{"formula": "CaSiTeO6", "sg": "P312", "xc": "optPBE-vdW", "ΔE_f [eV per atom]": -2.28}
{"formula": "Zr2TiNbN4", "sg": "#156", "xc": "vdW-DF3-opt2", "ΔE_f [eV per atom]": -1.74}
{"formula": "La4PAsBiSb", "sg": "#10", "xc": "hybrid DFT (HSE06)", "ΔE_f [eV per atom]": -1.58}
{"formula": "CeSnO4", "sg": "#123", "case": "1 + 1 superlattice", "xc": "hybrid DFT (HSE06)", "ΔE_f [eV per atom]": -2.41}
{"formula": "MgCd4ZnO6", "sg": "#6", "xc": "hybrid DFT (HSE06)", "ΔE_f [eV per atom]": -1.31}
{"formula": "MnVCo6Ga4", "sg": "#12", "xc": "SevenNet-0 (machine-learned potential)", "ΔE_f [eV per atom]": -0.28}
{"formula": "Mg2YNi2", "sg": "#139", "xc": "DFT (LDA)", "ΔE_f [eV per atom]": -0.18}
{"formula": "CsRb2InBrCl3", "sg": "#6", "xc": "hybrid DFT (HSE06)", "ΔE_f [eV per atom]": -1.71}
{"formula": "OsIr7", "sg": "#225", "xc": "DFT (PBEsol)", "ΔE_f [eV per atom]": 0.01}
{"formula": "Zr3Cu2", "sg": "I4/mmm", "xc": "DFT (r2SCAN)", "ΔE_f [eV per atom]": -0.09}
{"formula": "GaAl3As2PSb", "sg": "#8", "xc": "PET-OMat-S (machine-learned potential)", "ΔE_f [eV per atom]": -0.36}
{"formula": "FeP4", "sg": "C2221", "xc": "DFT (LDA)", "ΔE_f [eV per atom]": -0.53}
{"formula": "TiPt4", "sg": "I4/m", "xc": "DFT (PBEsol)", "ΔE_f [eV per atom]": -0.62}
{"formula": "CsNbS2", "sg": "#187", "xc": "DFT (r2SCAN)", "ΔE_f [eV per atom]": -1.28}
{"formula": "AuSH", "sg": "#2", "xc": "DFT (LDA)", "remark": "doubtful: it includes the strain energy of another functional's geometry", "ΔE_f [eV per atom]": -0.05}
{"formula": "Ba2MgInZn2Ga4", "sg": "C222", "xc": "DFT (r2SCAN)", "ΔE_f [eV per atom]": -0.42}
{"formula": "Cu2In3", "sg": "#164", "xc": "PET-OMat-S (machine-learned potential)", "ΔE_f [eV per atom]": 0.03}
{"formula": "MgZn3STe3", "sg": "#6", "xc": "LAK", "remark": "doubtful: it includes the strain energy of another functional's geometry", "ΔE_f [eV per atom]": -0.77}
{"formula": "Cr2MoRh6Pt3", "sg": "#12", "xc": "SevenNet-0 (machine-learned potential)", "ΔE_f [eV per atom]": -0.25}
{"formula": "ordered K0.75Na0.25Cl", "sg": "#65", "xc": "MACE-MPA-0 (machine-learned potential)", "ΔE_f [eV per atom]": -2.00}
{"formula": "Hg3Zn4Se7", "sg": "#146", "xc": "PET-OMat-S (machine-learned potential)", "ΔE_f [eV per atom]": -0.48}
{"formula": "MgGd3O", "sg": "Pm-3m", "xc": "DFT (r2SCAN)", "remark": "not the ground state", "ΔE_f [eV per atom]": -1.23}
{"formula": "CaZnAg4", "sg": "#216", "xc": "MACE-MPA-0 (machine-learned potential)", "ΔE_f [eV per atom]": -0.13}
{"formula": "ZrRu2In", "sg": "#225", "xc": "rev-vdW-DF2", "ΔE_f [eV per atom]": -0.35}